First-principles data

When NaSb3O4I2 (space group P1) is calculated with DFT-r2SCAN, the E_f is -1.3 eV/atom. When Bi₂Te (space group P3̄m1) is calculated with r2SCAN+D4, the E_f is 0.0 eV/atom. When half-Heusler PdMgSb is calculated with DFT-PBEsol, the E_f is -0.6 eV/atom. We ran DFT-r2SCAN on Ba2Sc2O5 (space group Pbam) and found that its E_f is -3.4 eV/atom. We ran DFT-r2SCAN on SrNb2O6 (space group R3) and found that its E_f is -3.1 eV/atom. When Ca4Mg (space group P63/mmc) is calculated with DFT-r2SCAN, the E_f is 0.0 eV/atom. When Li4NCl (space group R-3m) is calculated with DFT-r2SCAN, the E_f is -1.0 eV/atom. When TiHg₂Te₄ (space group I4̄) is calculated with r2SCAN+rVV10, the E_f is -0.3 eV/atom. When Li8CeO6 (space group R-3) is calculated with DFT-r2SCAN, the E_f is -2.3 eV/atom. We ran DFT-PBE on PtLaBC (space group P4/nmm) and found that its E_f is -0.5 eV/atom. When InMg₂Sc₃ (space group P3̄m1) is calculated with DFT-r2SCAN, the E_f is -0.3 eV/atom. When InHgMg (space group I4mm) is calculated with DFT-r2SCAN, the E_f is -0.1 eV/atom.